First-principles data

formula, symmetry, theory, result
monoclinic MnSnSbO6, #15, r2SCAN+U, volume per atom 11.4 Å^3/atom
hexagonal Nb4AuGeC2, #187, r2SCAN, "absorption cross section per particle volume (C_abs/V) for a small sphere immersed in water, 400 to 700 nm 13 μm²/μm³; absorption cross section per particle volume (C_abs/V) for a small sphere immersed in water, 700 to 1350 nm 4.2 μm²/μm³"
cubic Dy4Sb3, #220, r2SCAN+rVV10, DOS(EF) 0.91 per eV per atom
orthorhombic YHf2Sn, #63, r2SCAN, elastic tensor component C11 130 GPa; elastic tensor component C12 47.0 GPa; elastic tensor component C13 73.3 GPa; elastic tensor component C22 176 GPa; elastic tensor component C23 46.9 GPa; elastic tensor component C33 127 GPa
monoclinic Cs3GeS3, #12, r2SCAN+rVV10, dE_g/dP 53.4 meV/GPa; calculated change in band gap per unit volumetric strain -1.13 eV; calculated volume deformation potential of the minimum direct band gap -1.21 eV; bulk modulus B 21.2 GPa
cubic BaSrBiMgO6, #216, r2SCAN, shortest Mg–O distance 2.05 Å; shortest Bi–O distance 2.07 Å; shortest Ba–O distance 2.92 Å; shortest Sr–O distance 2.92 Å
triclinic V3TeI4Br3, #1, r2SCAN+U+rVV10, me* at 12° from b 4.0 m_0; electron effective mass along a direction 11° from the reciprocal axis c* 7.2 m_0; electron mass 10° off the a-axis 14 m_0
hexagonal K4Na2AsP, #187, r2SCAN+rVV10, shortest Na–As distance 3.03 Å; shortest Na–P distance 3.03 Å; shortest K–K distance 3.35 Å; shortest K–P distance 3.43 Å
monoclinic Y6As2PTe3, #12, r2SCAN+rVV10, mean Bader charge on yttrium atoms 1.74 e; mean Bader charge on arsenic atoms -2.00 e; mean Bader charge on phosphorus atoms -2.14 e; mean Bader charge on tellurium atoms -1.43 e
monoclinic Sc5Ni2, #15, r2SCAN, E_form -0.28 eV per atom
LaRuSi, P4/nmm, r2SCAN, K0 70 GPa
monoclinic AcCrSbO6, #9, r2SCAN+U, energy offset ΔE to the next same-spin valence band 0.00 eV
orthorhombic BaAg7Al5, #44, r2SCAN, "absorption cross section per particle volume (C_abs/V) for a small sphere immersed in water, 400 to 700 nm 16 μm²/μm³; absorption cross section per particle volume (C_abs/V) for a small sphere immersed in water, 700 to 1350 nm 3.7 μm²/μm³"
EuCu(CO3)2, C2/c, r2SCAN+U, E_form -1.92 eV per atom
monoclinic Sn4AsTe2S, #10, r2SCAN+rVV10, K0 56 GPa
hexagonal La3AgIn3Ge2, #189, r2SCAN, real permittivity ε′ at 633 nm 0.75; imaginary part of the dielectric function at 633 nm 24
monoclinic Ca3Pt2As4, #12, r2SCAN, L* 70; a* (CIELAB colour) 0.00; CIE b* 1; C* 1
monoclinic C4H3KN2O2S, #13, r2SCAN+rVV10, average Bader volume of K 20.1 Å³; average Bader volume of C 7.5 Å³; average Bader volume of O 17.3 Å³; average Bader volume of N 13.6 Å³; average Bader volume of H 3.4 Å³; average Bader volume of S 29.4 Å³
rhombohedral CsRu2O8, #166, r2SCAN, E_form -0.98 eV per atom
tetragonal KNa2CuO2, #107, r2SCAN, theoretical density 2.98 g/cm3
tetragonal Sc5Ru4Au, #123, r2SCAN, shortest Sc–Ru distance 2.70 Å; shortest Sc–Au distance 2.92 Å
Gd2Mo4O15, P-1, r2SCAN, "B/G ratio 1.92; P-wave velocity VP 4.67 km/s; transverse wave speed cT 2.59 km/s; Debye-averaged speed of sound 2.89 km/s; Debye temperature TD 347 K; κph,min 0.89 W/(m·K)"
cubic ScNiRhIn, #216, r2SCAN, DOS(EF) 0.74 per eV per atom
orthorhombic BiIn2Se4I, #62, r2SCAN+rVV10, bismuth electric field gradient (Vzz) -21.8 ×10²¹ V/m²; EFG asymmetry (Bi) 0.13; magnitude of e²qQ/h at the Bi site 222 MHz; Bi NQR frequency ν_NQR (highest line) 37.0 MHz; iodine electric field gradient (Vzz) 54.9 ×10²¹ V/m²; EFG asymmetry (I) 0.27